Compound & Space group & System & Theory & Result \\
\hline
NiPtIrTa & I$\bar{4}$m2 & - & DFT (PBEsol) & Debye characteristic temperature from elastic data 369.1 K \\
Sn$_4$S$_5$ & I4/m & (110)-plane biaxial strain: +2.4% & optB88-vdW & DOS near E$_F$ (about ±0.2 eV) 0.475 states/eV per atom; strain-induced change in total energy 6.816 meV atom⁻¹; average in-plane stress (σ$_{xx}$ + σ$_{yy}$)/2 (tensile > 0) 1.806 GPa \\
InNi$_3$Al$_2$ & R$\bar{3}$m & - & PBEsol+DMFT & largest paramagnetic-state d-shell local moment at long times 0.069 μB; highest instantaneous on-site magnetic moment of the d electrons 0.991 μB; m*/m$_{band}$ 1.365 \\
B19 PtV & Pmma & uniaxially strained by -1.6% along [010] & r2SCAN meta-GGA & lowest Γ-point phonon frequency excluding acoustic modes (imaginary reported as negative) 85.89 cm-1 \\
Au$_3$Zn & Pm$\bar{3}$m & - & DFT-LDA & bulk modulus 176 GPa \\
Al$_3$InP$_4$ & P3m1 & - & HISS & calculated energy band gap 2.46 eV \\
Ti$_3$S$_4$Se$_2$ & P3m1 & - & MGGAC & calculated energy band gap 0.00 eV \\
Bi$_2$Ba$_2$O$_2$Te$_3$ & C2/m & - & r2SCAN meta-GGA & V/N 30.8 A^3/atom \\